{"compound": "As₄CaMgZn₄", "space_group": "P2/m, #10", "method": "PET-MAD-S 1.6+D3(BJ) (machine-learned potential)", "bulk modulus [GPa]": 66}
{"compound": "Cs₅I₆Rb", "space_group": "P3̄m1, #164", "method": "PBEsol", "bulk modulus [GPa]": 10}
{"compound": "AsBa₂Cl₂Cs", "space_group": "P6̄m2, #187", "method": "PBE", "bulk modulus [GPa]": 21}
{"compound": "zinc-blende AlN", "expt.": "AlN (wurtzite, P63mc): bulk modulus = 210 GPa (300 K, adiabatic, derived from single-crystal stiffnesses)", "method": "TPSS", "bulk modulus [GPa]": 201}
{"compound": "AgAl₂Mn", "space_group": "P4/mmm, #123", "method": "MACE-MPA-0 (machine-learned potential)", "bulk modulus [GPa]": 111}
{"compound": "ordered W₀.₅Mo₀.₅N", "space_group": "P3̄m1, #164", "method": "PET-OMat-S (machine-learned potential)", "bulk modulus [GPa]": 351}
{"compound": "CoFePd", "space_group": "P3̄m1, #164", "method": "MACE-MPA-0 (machine-learned potential)", "bulk modulus [GPa]": 164}
{"compound": "MgAgP", "space_group": "P-62m", "method": "PBE", "bulk modulus [GPa]": 79}
{"compound": "MnS", "space_group": "Cmc2₁, #36", "expt.": "MnS (alabandite, Fm-3m): bulk modulus = 72 GPa (powder, isothermal, static compression)", "method": "PET-OMat-S+D3(BJ) (machine-learned potential)", "remark": "doubtful", "bulk modulus [GPa]": 44}
{"compound": "Ga₃Y", "space_group": "Pm3̄m, #221", "method": "PBE", "bulk modulus [GPa]": 67}
{"compound": "CsCl-type AlSc", "method": "rev-vdW-DF2", "bulk modulus [GPa]": 77}
{"compound": "MgNaSb", "space_group": "P4/nmm, #129", "method": "AM05", "bulk modulus [GPa]": 28}